Computed values

When intermetallic Nb5IrRh4 (P4/mmm, #123) is calculated with HSE06 (remark: doubtful: it includes the strain energy of another functional's geometry), the formation energy from the elements is -0.57 eV atom⁻¹. We ran HSE06 on a neutral V_Fe center (site 3 of 3) in intermetallic Fe5Pt2Ni (Pbam, #55) (calculated in a cell of 32 atoms) and found that its average DOS within approximately ±0.4 eV of the Fermi level is 0.328 states/eV per atom, its spin polarization near the Fermi level is -48.02 %, its cell spin magnetic moment is 65.88 μB and its highest spin moment of any atom is 3.436 μB. We ran HSE06 on Pd substituting for Ni in Ti3Ni4Ge2Si2 (C2/m) (1 in 12) and found that its substitutional energy is 0.13 eV. When the intermetallic Ta5Rh(010) surface (Cmmm, #65) (20.3 Å thin film) is calculated with PBEsol, the average DOS within approximately ±0.2 eV of the Fermi level is 0.870 states/eV per atom. We ran r2SCAN+rVV10 on Hf2TiCrN4 (I-4m2) (remark: doubtful: it includes the strain energy of another functional's geometry) and found that its formation energy from the elements is -1.68 eV atom⁻¹. When a neutral V_Te center (site 2 of 4) in MgCd2SeTe2 (Cm, #8) (calculated in a cell of 36 atoms) is calculated with HSE06, the calculated max. energy gap near EF is 2.055 eV and the calculated energy separation between the highest filled and lowest empty states is 2.055 eV. When the intermetallic LaRhGa(11-20) surface (P63/mmc, #194) (4.4 Å thin film) is calculated with PBEsol, the calculated bandgap energy is 0.00 eV. When the intermetallic MgZr3(001) surface (Pmmn, #59) (11.0 Å thin film) is calculated with LDA, the surface energy per unit area is 1.50 J/m^2.